Simulation summary

Crystal & Space group & System & Theory & Remark & net magnetization [μB/atom] \\
\hline
SrAgCrTe$_3$ & #11 & - & LDA+U & - & 0.5 \\
Mn$_2$AlSi & #139 & - & hybrid DFT (HSE06) & - & 1.6 \\
MnNi5 & Cmmm & (010) surface, 20.9 Å film & DFT-LDA & - & 0.9 \\
RhCo3 & P4/mmm & (110) surface, 3.6 Å film & PBEsol+SOC & - & 1.6 \\
CrCo$_4$Rh$_4$ & #8 & - & MS-PBEl & - & 1.1 \\
TiMnRhGe & - & (110) film, about 13 Å thick & DFT (r2SCAN) & - & 0.3 \\
Co2Ni7 & - & (11-20) film, about 8 Å thick ({211} on the underlying cubic axes), with Al for the outermost Ni & DFT (PBEsol) & - & 0.6 \\
ScMnPt$_2$ & #139 & - & vdW-DF & - & 1.1 \\
Tm (thulium) & - & (001)-cut slab, thickness ≈ 8 Å, La substituted for the outermost Tm & PBEsol+SOC & doubtful & 0.5 \\
PuIr$_2$Si$_2$(100) surface & #129 & 8.2 Å thick & rVV10 & not the ground state & 1.0 \\
MnFe$_5$PtCo & #38 & - & BEEF-vdW & - & 2.3 \\
Ti4VPd3 & P4/mmm & (110) surface, 10.2 Å film & DFT (PBEsol) & - & 0.2 \\
FeCoB$_2$ & #14 & - & DFT (PBEsol) & - & 0.2 \\
Fe$_2$Te & #164 & isolated sheet, thickness of 2 layers & r²SCAN+rVV10 & - & 1.9 \\
U$_2$N$_2$Te(101) surface & #139 & 7.3 Å thick & DFT-LDA & - & 0.8 \\
hexagonal gadolinium oxysulphide(11$\bar{2}$0) surface & - & 5.7 Å thick & HSE03 & - & 2.8 \\